r²SCAN predicts that AcRhSiN [P4/nmm] has an interband ε2 at 3 eV of 8.1 and an interband ε2 at 5 eV of 6.5. r2SCAN+rVV10 gives In2TmTlCl6 [No. 148] a density of states effective mass for electrons of 0.94 m0, an effective DOS Nc (T = 300 K) of 2.3e+19 cm⁻³, an energy difference between the first and second conduction bands of 1.07 eV, a hole eff. mass of 3.8 m0, a valence band DOS mass of 5.3 m0 and a VB effective density of states at 300 K of 3.1e+20 cm⁻³.